Formula; Symmetry; Case; Method; Remark; Result
AsCu3S4; P-43m, cubic; +2% uniaxial strain along [001]; AM05; -; average DOS within approximately ±0.2 eV of the Fermi level 0.299 states/eV per atom
CoNiSi2Zr2; C2/m, monoclinic; -0.75% uniaxial strain along [100]; r2SCAN+SOC; -; average DOS within approximately ±0.2 eV of the Fermi level 0.525 states/eV per atom
Mo5V; C2/m; -; DFT-LDA; -; average DOS within approximately ±0.2 eV of the Fermi level 0.554 states/eV per atom
NbTi5; Amm2, orthorhombic; -3% uniaxial strain along [001]; BLYP; -; average DOS within approximately ±0.2 eV of the Fermi level 1.430 states/eV per atom
CoCu4Ni5; P4/mmm, tetragonal; -2.4% uniaxial strain along [100]; GGA-PBEsol; doubtful: the average over energy may be far from the value at the Fermi level itself, and can even change the other way; average DOS within approximately ±0.2 eV of the Fermi level 1.068 states/eV per atom
Pb3Si3Sn2; Amm2, orthorhombic; -; GGA-PBEsol; doubtful: the k-mesh, or the interpolation on it, may be too coarse; average DOS within approximately ±0.2 eV of the Fermi level 0.152 states/eV per atom
Cu2Hf; I4/mmm, tetragonal; on the lattice of HfAu2; WC; -; "average DOS within approximately ±0.2 eV of the Fermi level 0.610 states/eV per atom; average vF 2.671 10⁵ m/s"
Al5S4Si; I4/m, tetragonal; at 8 GPa; r²SCAN; -; average DOS within approximately ±0.2 eV of the Fermi level 0.241 states/eV per atom